Simulation summary

With harmonic transition-state theory on r2SCAN+rVV10//rev-vdW-DF2, we obtain for C2(ads) → 2 C(ads) on HfN(100) (Hf/N termination) (remark: the same calculation in rev-vdW-DF2 missed its lab check on barriers; the program warned about an electronic state) a base-10 logarithm of the forward reaction rate constant in s⁻¹ at 200 °C of -18.8, a base-10 logarithm of the forward reaction rate constant in s⁻¹ at 300 °C of -13.3, a base-10 logarithm of the forward reaction rate constant in s⁻¹ at 400 °C of -9.5 and a log10 of the reverse reaction rate per site in s⁻¹ at unit coverages and 300 °C of -1.7.
Calculations on polar orthorhombic HfO2 (space group 29) with a cation-site Ce fraction of 6.25% ((111) thin film, in-plane biaxial strain -2%, one Hf30Ce2O64 quasirandom supercell, homogeneous ferroelectric switching along the polar/spacer layer-exchange path) with DFT-PBEsol (remark: the same calculation in r2SCAN+rVV10 missed its lab check; real films switch at far lower fields) yield an intrinsic switching field from the maximum slope of the energy path, forward of 11.9 MV/cm and an intrinsic coercive field from the maximum slope of the switching path, backward of 11.6 MV/cm.